DFT results

| Formula | Symmetry | Case | Functional | Remark | Result |
|---|---|---|---|---|---|
| GeHf2 | I4/mcm | Sb-for-Ge substitution, site fraction 1/8 | GGA-PBEsol | - | substitution energy 0.86 eV |
| Co6GaInSc4 | P-3m1 | - | PBEsol+DMFT | - | theoretical band gap 0.00 eV |
| Ge3Mo2Si5V2 | Amm2 | Mn-for-vanadium substitution (next to 3 Ge and 7 Si), site fraction 1/6 | GGA-PBEsol | - | substitution energy 0.49 eV |
| CoSiTi | P-62m | Nb-for-Ti substitution, site fraction 1/9 | HSE | doubtful: it includes the strain energy of another functional's geometry | substitution energy 0.48 eV |
| Hf2Si3Zr4 | Amm2 | - | rev-vdW-DF2 | - | energy of formation -0.76 eV per atom |
| SbZr2 | I4/mmm | - | HSE | doubtful: it includes the strain energy of another functional's geometry | energy of formation -0.78 eV per atom |
| AcTlSe2 | R-3m | - | sX-LDA | - | theoretical band gap 2.15 eV |
| AlO4W | C2/m | Zn-for-Al substitution, site fraction 1/8 | r²SCAN+SOC | - | theoretical widest gap near the Fermi level 0.789 eV; theoretical gap between filled and empty levels 0.000 eV |